We ran r2SCAN+U on double perovskite BaPrMn2O6 and found that its O 2p orbital occupancy per atom is 5.1 and its centroid of the occupied O 2p PDOS (EF = 0) is -3.29 eV. We ran r²SCAN on TaPtB [#63] and found that its Ta 5d orbital occupancy per atom is 3.9, its centroid of the occupied Ta 5d PDOS (EF = 0) is -3.82 eV, its Pt 5d orbital occupancy per atom is 8.9, its centroid of the occupied Pt 5d PDOS (EF = 0) is -3.93 eV, its B 2p orbital occupancy per atom is 2.6 and its centroid of the occupied B 2p PDOS (EF = 0) is -5.41 eV. When Ag8SnTe6 [#31] is calculated with r2SCAN+rVV10, the Ag 4d orbital occupancy per atom is 9.9, the occupied Ag 4d band centre relative to the VBM is -4.06 eV, the Sn 5s orbital occupancy per atom is 1.3, the occupied Sn 5s band centre relative to the VBM is -8.34 eV, the Sn 5p orbital occupancy per atom is 2.3 and the Te 5s orbital occupancy per atom is 1.8. We ran r2SCAN+rVV10 on Cs4PdAs2S8 [#2] and found that its Cs 5p orbital occupancy per atom is 6.0, its occupied Cs 5p band centre relative to the VBM is -7.58 eV, its Pd 4d orbital occupancy per atom is 8.9, its occupied Pd 4d band centre relative to the VBM is -2.15 eV, its As 4s orbital occupancy per atom is 1.4 and its occupied As 4s band centre relative to the VBM is -12.80 eV. When Y3MgIn2 [#65] is calculated with r²SCAN, the Y 4d orbital occupancy per atom is 2.2, the centroid of the occupied Y 4d PDOS (EF = 0) is -1.62 eV, the In 5s orbital occupancy per atom is 1.2, the centroid of the occupied In 5s PDOS (EF = 0) is -5.83 eV, the In 5p orbital occupancy per atom is 2.5 and the centroid of the occupied In 5p PDOS (EF = 0) is -1.97 eV. We ran r²SCAN on SrCo12B6 [#166] and found that its Co 3d orbital occupancy per atom is 7.8, its centroid of the occupied Co 3d PDOS (EF = 0) is -2.25 eV, its B 2p orbital occupancy per atom is 2.7 and its centroid of the occupied B 2p PDOS (EF = 0) is -4.24 eV. We ran r2SCAN+rVV10 on Ba2Cu2As3 [#63] and found that its As 4p orbital occupancy per atom is 4.3 and its centroid of the occupied As 4p PDOS (EF = 0) is -2.60 eV. We ran r²SCAN on Ca2PtAlO6 [P21/c] and found that its Pt 5d orbital occupancy per atom is 7.4, its centroid of the occupied Pt 5d PDOS (EF = 0) is -4.49 eV, its Al 3p orbital occupancy per atom is 0.6, its centroid of the occupied Al 3p PDOS (EF = 0) is -4.78 eV, its O 2p orbital occupancy per atom is 5.1 and its centroid of the occupied O 2p PDOS (EF = 0) is -2.92 eV. We ran r²SCAN on Y2IrAl7Ge4 [#113] and found that its Ge 4s orbital occupancy per atom is 1.3, its centroid of the occupied Ge 4s PDOS (EF = 0) is -8.88 eV, its Ge 4p orbital occupancy per atom is 3.1 and its centroid of the occupied Ge 4p PDOS (EF = 0) is -3.17 eV. When ordered VFeCoGa0.5Al0.5 [#115] is calculated with r²SCAN, the Ga 4s orbital occupancy per atom is 1.2, the centroid of the occupied Ga 4s PDOS (EF = 0) is -8.04 eV, the Ga 4p orbital occupancy per atom is 2.8, the centroid of the occupied Ga 4p PDOS (EF = 0) is -3.93 eV, the Al 3p orbital occupancy per atom is 2.7 and the centroid of the occupied Al 3p PDOS (EF = 0) is -3.76 eV. We ran r²SCAN on Sc4AgAu5 [#123] and found that its Sc 3d orbital occupancy per atom is 1.9, its centroid of the occupied Sc 3d PDOS (EF = 0) is -2.54 eV, its Ag 4d orbital occupancy per atom is 9.8, its centroid of the occupied Ag 4d PDOS (EF = 0) is -4.79 eV, its Au 5d orbital occupancy per atom is 9.6 and its centroid of the occupied Au 5d PDOS (EF = 0) is -5.10 eV. When BaAu2SnSe4 [#40] is calculated with r2SCAN+rVV10, the Ba 5p orbital occupancy per atom is 6.0, the occupied Ba 5p band centre relative to the VBM is -13.83 eV, the Au 5d orbital occupancy per atom is 9.7, the occupied Au 5d band centre relative to the VBM is -3.92 eV, the Sn 5s orbital occupancy per atom is 1.3 and the occupied Sn 5s band centre relative to the VBM is -8.82 eV. We ran r²SCAN on TlInF4 [#15] and found that its Tl 6s orbital occupancy per atom is 1.8, its occupied Tl 6s band centre relative to the VBM is -1.93 eV, its Tl 6p orbital occupancy per atom is 0.4, its occupied Tl 6p band centre relative to the VBM is -2.92 eV, its In 5s orbital occupancy per atom is 0.4 and its occupied In 5s band centre relative to the VBM is -5.94 eV. We ran r²SCAN on La8RhGa2 [C2/m] and found that its La 5d orbital occupancy per atom is 2.2, its centroid of the occupied La 5d PDOS (EF = 0) is -1.34 eV, its La 4f orbital occupancy per atom is 0.1, its centroid of the occupied La 4f PDOS (EF = 0) is -1.07 eV, its Rh 4d orbital occupancy per atom is 8.3 and its centroid of the occupied Rh 4d PDOS (EF = 0) is -2.59 eV. When BaAgSF [#129] is calculated with r²SCAN, the F 2p orbital occupancy per atom is 5.7 and the occupied F 2p band centre relative to the VBM is -4.69 eV. We ran r2SCAN+rVV10 on C10H11CoNO8 [#4] and found that its N 2p orbital occupancy per atom is 3.7, its occupied N 2p band centre relative to the VBM is -6.65 eV, its H 1s orbital occupancy per atom is 0.5, its occupied H 1s band centre relative to the VBM is -7.50 eV, its Co 3d orbital occupancy per atom is 7.2 and its occupied Co 3d band centre relative to the VBM is -1.95 eV. When Y2CoGaC [P4/mmm] is calculated with r²SCAN, the Y 4d orbital occupancy per atom is 2.0, the centroid of the occupied Y 4d PDOS (EF = 0) is -2.66 eV, the Co 3d orbital occupancy per atom is 7.6, the centroid of the occupied Co 3d PDOS (EF = 0) is -2.89 eV, the Ga 4s orbital occupancy per atom is 1.2 and the centroid of the occupied Ga 4s PDOS (EF = 0) is -6.47 eV. We ran r²SCAN on LaPd2Al [Pnma] and found that its La 5d orbital occupancy per atom is 2.1, its centroid of the occupied La 5d PDOS (EF = 0) is -2.56 eV, its La 4f orbital occupancy per atom is 0.2, its centroid of the occupied La 4f PDOS (EF = 0) is -2.18 eV, its Pd 4d orbital occupancy per atom is 9.3 and its centroid of the occupied Pd 4d PDOS (EF = 0) is -3.36 eV. When C18H15ISn [#2] is calculated with r2SCAN+rVV10, the Sn 5s orbital occupancy per atom is 1.1, the occupied Sn 5s band centre relative to the VBM is -6.70 eV, the Sn 5p orbital occupancy per atom is 1.9, the C 2p orbital occupancy per atom is 3.2, the H 1s orbital occupancy per atom is 0.7 and the occupied H 1s band centre relative to the VBM is -5.01 eV. We ran r²SCAN on Ti3C2S [#194] and found that its Ti 3d orbital occupancy per atom is 2.8, its centroid of the occupied Ti 3d PDOS (EF = 0) is -3.38 eV, its C 2p orbital occupancy per atom is 3.4, its centroid of the occupied C 2p PDOS (EF = 0) is -3.60 eV, its S 3p orbital occupancy per atom is 4.7 and its centroid of the occupied S 3p PDOS (EF = 0) is -5.17 eV. We ran r2SCAN+rVV10 on BaAgAs [#109] and found that its Ba 5p orbital occupancy per atom is 6.0, its occupied Ba 5p band centre relative to the VBM is -13.45 eV, its Ag 4d orbital occupancy per atom is 9.8, its occupied Ag 4d band centre relative to the VBM is -4.82 eV, its As 4s orbital occupancy per atom is 1.8 and its occupied As 4s band centre relative to the VBM is -10.25 eV. We ran r²SCAN on Sr2AgAu6Si [C2/m] and found that its Ag 4d orbital occupancy per atom is 9.8, its centroid of the occupied Ag 4d PDOS (EF = 0) is -4.92 eV, its Au 5d orbital occupancy per atom is 9.7, its centroid of the occupied Au 5d PDOS (EF = 0) is -4.78 eV, its Si 3p orbital occupancy per atom is 3.3 and its centroid of the occupied Si 3p PDOS (EF = 0) is -4.08 eV. We ran r²SCAN on Ca2LaAl [#99] and found that its La 5d orbital occupancy per atom is 2.5, its centroid of the occupied La 5d PDOS (EF = 0) is -1.20 eV, its La 4f orbital occupancy per atom is 0.1, its centroid of the occupied La 4f PDOS (EF = 0) is -0.90 eV, its Al 3p orbital occupancy per atom is 2.4 and its centroid of the occupied Al 3p PDOS (EF = 0) is -1.44 eV. We ran r²SCAN on Ti3Au2In3 [#189] and found that its In 5p orbital occupancy per atom is 2.4 and its centroid of the occupied In 5p PDOS (EF = 0) is -3.35 eV. When Mg8RuIn2 [#71] is calculated with r²SCAN, the Ru 4d orbital occupancy per atom is 8.3, the centroid of the occupied Ru 4d PDOS (EF = 0) is -1.40 eV, the In 5s orbital occupancy per atom is 1.7, the centroid of the occupied In 5s PDOS (EF = 0) is -5.71 eV, the In 5p orbital occupancy per atom is 3.7 and the centroid of the occupied In 5p PDOS (EF = 0) is -2.33 eV. We ran r²SCAN on Sc2Au [#189] and found that its Sc 3d orbital occupancy per atom is 1.9, its centroid of the occupied Sc 3d PDOS (EF = 0) is -1.70 eV, its Au 5d orbital occupancy per atom is 9.5 and its centroid of the occupied Au 5d PDOS (EF = 0) is -5.45 eV. When Cu3O2F2 [#14] is calculated with r2SCAN+U, the Cu 3d orbital occupancy per atom is 9.2, the occupied Cu 3d band centre relative to the VBM is -3.34 eV, the O 2p orbital occupancy per atom is 5.2, the occupied O 2p band centre relative to the VBM is -3.08 eV, the F 2p orbital occupancy per atom is 5.7 and the occupied F 2p band centre relative to the VBM is -4.14 eV. We ran r²SCAN on FeCoGa2 [#139] and found that its Fe 3d orbital occupancy per atom is 6.9, its centroid of the occupied Fe 3d PDOS (EF = 0) is -2.61 eV, its Co 3d orbital occupancy per atom is 8.0, its centroid of the occupied Co 3d PDOS (EF = 0) is -1.91 eV, its Ga 4s orbital occupancy per atom is 1.1 and its centroid of the occupied Ga 4s PDOS (EF = 0) is -7.90 eV. We ran r²SCAN on ordered YGa0.5Al0.5 [#11] and found that its Al 3p orbital occupancy per atom is 2.4 and its centroid of the occupied Al 3p PDOS (EF = 0) is -1.72 eV. When Tl3InO3 [#11] is calculated with r2SCAN+rVV10, the Tl 6s orbital occupancy per atom is 1.6, the occupied Tl 6s band centre relative to the VBM is -3.89 eV, the Tl 6p orbital occupancy per atom is 0.9, the occupied Tl 6p band centre relative to the VBM is -3.14 eV, the In 5s orbital occupancy per atom is 0.6 and the occupied In 5s band centre relative to the VBM is -4.98 eV. When Cu3Pd3Se8 [R-3m] is calculated with r²SCAN, the Cu 3d orbital occupancy per atom is 9.6, the centroid of the occupied Cu 3d PDOS (EF = 0) is -2.83 eV, the Pd 4d orbital occupancy per atom is 8.7, the centroid of the occupied Pd 4d PDOS (EF = 0) is -3.99 eV, the Se 4p orbital occupancy per atom is 4.5 and the centroid of the occupied Se 4p PDOS (EF = 0) is -3.55 eV. When ZrNb2Ru5B2 [#65] is calculated with r²SCAN, the B 2p orbital occupancy per atom is 2.4 and the centroid of the occupied B 2p PDOS (EF = 0) is -4.40 eV.